aminated (001) surface of monoclinic HfO2 with 3.8 bridging NH2 and 3.8 bridging OH groups per nm², Hf atom (in Cl3Hf; bonded to 3 Cl, and to N and 2 O of the surface) of the adsorbed product of the step N-H* + HfCl4 → N-HfCl3* + HCl, coverage 0.95 per nm² by r2SCAN ΔSCF on r2SCAN+rVV10 geometries (remark: not checked against measurements; the surface is metastable, as it has a lower form; the product may have lower forms; less sure for a transition metal in a compound) -> core-level Hf 4f7/2 binding-energy shift (relative to Hf bonded to 4 Cl in gaseous HfCl4) -3.31 eV, initial-state part of the Hf 4f7/2 shift (relative to Hf bonded to 4 Cl in gaseous HfCl4) -2.09 eV, final-state (screening) part of the Hf 4f7/2 shift (relative to Hf bonded to 4 Cl in gaseous HfCl4) -1.22 eV
α-quartz SiO2, point defect H(i), charge -1, C1 symmetry, local vibrational mode: the highest of 3, mainly a stretch of Si-H by PBEsol at r2SCAN's lattice -> harmonic wavenumber 1978 cm-1